Calculated properties

Formula; Space group; Functional; Optical absorption per unit volume of a small spherical particle in water between 400 and 700 nm [μm²/μm³]; Optical absorption per unit volume of a small spherical particle in water between 700 and 1350 nm [μm²/μm³]
lanthanum silver gallium germanide LaAg2GaGe; P4/nmm, #129; r²SCAN; 19; 7.3
Tb-Rh-In compound TbRhIn5; P4/mmm, #123; r²SCAN; 14; 5.0
NiAs-type PtBi; P63/mmc; r²SCAN; 17; 3.7
ScMgIn; P-62m; r²SCAN; 19; 3.8
calcium zirconium hydride CaZr2H7; I4mm, #107; r²SCAN; 23; 8.5
Ca-Mg-Ag compound CaMg8Ag4; I4/mmm, #139; r²SCAN; 21; 1.9
Y-Mg-In-Ga compound YMgInGa; Pmmm, #47; r²SCAN; 14; 4.1
Y8AsP3S4; R-3m, #166; r²SCAN; 8.5; 32
Mg14ZnSn; P-6m2; r²SCAN; 5.2; 1.4
LaPdAgGe2; I-4m2; r²SCAN; 19; 8.3
La-Pt-Cu compound La2Pt2Cu; C2/m, #12; r²SCAN; 16; 6.4
Ni6B2P; Immm, #71; r²SCAN; 20; 5.4
CoNi3P2; Ibam; r²SCAN; 16; 5.9
calcium platinum phosphide Ca2Pt8P; Amm2, #38; r²SCAN; 16; 4.1
Sr-Pt-In compound SrPt4In; F-43m, #216; r²SCAN; 13; 5.0
Zr-Ti-Rh-In compound Zr2TiRh2In3; Amm2, #38; r²SCAN; 14; 4.0
lanthanum tin nitride La7Sn3N2; Cmmm, #65; r²SCAN; 18; 7.1
Y4C; P-3m1; r²SCAN; 17; 6.3
Ca2TiPt7P3; I-4m2; r²SCAN; 14; 4.2
Ir3AuBi8; R-3; r2SCAN+rVV10; 11; 3.4
Sr-Ca-Au compound Sr2CaAu2; P4/mbm, #127; r²SCAN; 53; 5.4
MgZrIrPd; F-43m; r²SCAN; 18; 5.9
hafnium arsenide Hf2As; Pnma, #62; r²SCAN; 14; 4.8
Mg-Ag-In compound Mg3Ag4In; P4/mmm, #123; r²SCAN; 11; 5.3
TiNiPdZn; I-4m2; r²SCAN; 11; 3.9
Zr6Ga3C2N; C2/m, #12; r²SCAN; 15; 4.8
Ni8In2As; P4/mmm; r²SCAN; 21; 3.5
La-Ir-In compound LaIr4In6; I-42m, #121; r²SCAN; 17; 6.9
Zr-Pd-Au compound ZrPd5Au6; Immm, #71; r²SCAN; 15; 4.7
Ba-Mg-Ni-In compound BaMg2NiIn; P4/mmm, #123; r²SCAN; 14; 5.4
bismuth chromium selenide BiCrSe2; R-3m, #166; r2SCAN+rVV10; 16; 8.7
CoNi3Cu; R3m; r²SCAN; 15; 3.6